First-principles data

PBEsol on HSE06 geometries run on β-Ga2O3, complex of Mg on the Ga site and Mg on the Ga site, charge 0, spin 1, on the Ga site with 4 O at a mean 1.84 Å and the Ga site with 6 O at a mean 2.00 Å, about C1 symmetry, nucleus: O with 3 Ga at 1.86 to 2.00 Å, 2.48 Å from the atom with the most spin finished: isotropic hyperfine parameter a for ¹⁷O = -12.8 MHz, uniaxial hyperfine constant b of the oxygen-17 nucleus (A∥ = a + 2b) = -16.0 MHz, eQV_zz/h at the ¹⁷O nucleus = 2.19 MHz, integrated spin magnetization in the atom's Voronoi volume = 0.200 electrons
ωB97M-V/SMD//B3LYP-D4 run on third intermediate along the aqueous H3PO4 etching pathway of silicon nitride, modeled as Si-N bond cleavage in the SiF3-NHSi(OH)3 cluster, 3 further explicit waters, etchant at 1 mol/L, associative path; at this point: adduct finished: WBI of the Si–N bond to the leaving group = 0.45, q_IAO(central Si) = 1.94 e, q_IAO(leaving N) = -0.97 e
r2SCAN ΔSCF on r2SCAN+rVV10 geometries run on clean Mo(110) surface, N atom (bonded to 2 C and Ta; one of 2 alike) of intact adsorbed Ta(NMe2)5, coverage 0.89 per nm² (remark: not checked against measurements; partly dissociated, with a bond stretched by over 18%; at best metastable, as a reacted form is lower; the hole is probably overscreened in this small cell; a charge-transfer final state, so the main line may lie higher) finished: core-level N 1s binding-energy shift (relative to N bonded to 2 C and Ta in gaseous Ta(NMe2)5, a mean over 5 such atoms, after adding the adsorbate-free surface's work function) = -0.29 eV, final-state (screening) part of the N 1s shift (relative to N bonded to 2 C and Ta in gaseous Ta(NMe2)5, a mean over 5 such atoms, after adding the adsorbate-free surface's work function) = -1.78 eV
HSE06 on r2SCAN geometries run on Si3Ge (P-4m2) with S on 2.08% of the Si sites (7.5×10²⁰ cm⁻³), ordered alloy, periodic array of neutral dopants, site beside 2 Si and 2 Ge, at the undoped r2SCAN lattice, site symmetry mm2, no spin-orbit coupling (remark: not checked against measurements; another form is close in energy, and other methods may prefer it; its carriers are neither clearly free nor bound) finished: calculated doping-induced band gap change between the host-like band edges = 0.029 eV